First-principles data

amorphous In-Ga-Zn-O (In:Ga:Zn = 2:2:1), O atom (bonded to 2 In and 1 Ga at 1.84 to 2.22 Å), defect-free, melt-quenched sample 6; r²SCAN with semicore states (remark: such values missed their lab check; a learned potential made the glass); oxygen-17 quadrupolar coupling C_Q: 5.02 MHz
In2O3 in the amorphous state, O atom (bonded to 4 In at 2.12 to 2.47 Å), defect-free, melt-quenched sample 2; r²SCAN with semicore states (remark: such values missed their lab check; a learned potential made the glass); oxygen-17 quadrupolar coupling C_Q: 2.98 MHz